First-principles data

formula & case & functional & remark & result \\
\hline
amorphous SiO2 with 4.1 OH/nm² & reaction O-H* + Hf(MeCp)2Me(OMe) → O-Hf(MeCp)2Me* + MeOH (Hf(MeCp)2Me(OMe) = methoxo(methyl)bis(methylcyclopentadienyl)hafnium) at a full inhibitor layer of acetic acid (bound by AcOH + OH* → C2H3O2* + H2O; 3.4 per nm²), simulation cell cross-section 1.45 nm² & ωB97M-V//r2SCAN+rVV10 & not checked against measurements; a spectator ligand has slipped on or left its metal; one patch of a glass that a learned potential made; the slab has a lower form & reaction energy to the adsorbed products, relative to the separated reactants 1.06 eV; overall energy change of reaction from isolated reactants to isolated products 1.28 eV \\
ZnO & zinc–oxygen divacancy (VZn–VO), charge +1, spin 1/2, about C1 symmetry, nucleus: Zn with 4 O at 1.93 to 2.00 Å, 2.0 Å from the atom with the most spin, the lower in isotropic coupling's size of 2 such & DD-PBE0 on HSE06 geometries & - & zinc-67 nuclear quadrupole coupling constant (NQCC) 17.3 MHz; net spin within the atom's Voronoi cell 0.005 electrons \\
clean amorphous InGaZnO4 surface & Cl atom (bonded to 2 Zn of the surface) of reacted SiMe3Cl (split into C3H9Si (on O) and Cl (on Zn)), coverage = 0.86/nm2 & r2SCAN on r2SCAN+rVV10 geometries & one small patch, and a learned potential made the glass; other products may be lower & Cl Bader charge (ground state) -0.64 e; q_Bader(Cl) with the core hole (hole charge included) 0.06 e; gain in QTAIM electron population of the adsorbate due to the core hole (exaggerates the charge transfer) 0.28 \\
O-precovered Ru(0001) (0.25 ML, hcp sites, 2×2) & Hf atom (in C6H18HfN3; bonded to 3 N, and to O and 2 Ru of the surface) of the adsorbed product of the step Hf(NMe2)4 → Hf(NMe2)3* + NMe2*, coverage = 0.99/nm2 & RPBE ΔSCF on r2SCAN+rVV10 geometries & not checked against measurements; the product may have lower forms; less sure for a transition metal in a compound & core-level Hf 4f7/2 binding-energy shift (relative to Hf bonded to 4 N in gaseous Hf(NMe2)4, after adding the adsorbate-free surface's work function) 0.01 eV \\